## CsNaLi3Cl5 (space group Pm)
r2SCAN meta-GGA results
high-frequency dielectric constant: 2.42
lowest Γ-point optical vibrational wavenumber: 45 cm^-1
highest Γ-point phonon frequency including LO–TO splitting: 422 cm^-1
mean polar phonon frequency: 85 cm^-1

## F6Mg2NaRb (space group R3)
r2SCAN meta-GGA results
high-frequency dielectric constant: 2.01
wavenumber of the softest optical phonon: 60 cm^-1
highest Γ-point phonon frequency including LO–TO splitting: 556 cm^-1
vibrational frequency of sodium moving in phase with its own copies: 122 cm^-1